transition-state theory on ωB97M-V//r²SCAN+rVV10 gives the reaction C2H5* + H2O → C2H6O + H* at a full inhibitor layer of iodoethane (bound by EtI → C2H5* + I*; 1.7 per nm²) on a-HfO2 slab with 6.7 surface OH per nm² (at a gas pressure of 10 Pa, in a 1.19 nm² simulation cell) (remark: r2SCAN+rVV10 missed its lab check on layers' densities and losses; one patch of a glass that a learned potential made; other bonds change too) a log10(net TOF / s⁻¹) at 150 °C, without competing reactions of -16.0, a log10(net TOF / s⁻¹) at 250 °C, without competing reactions of -12.8, a log10(net TOF / s⁻¹) at 350 °C, without competing reactions of -10.6 and a log10(net TOF / s⁻¹) at 450 °C, without competing reactions of -9.0.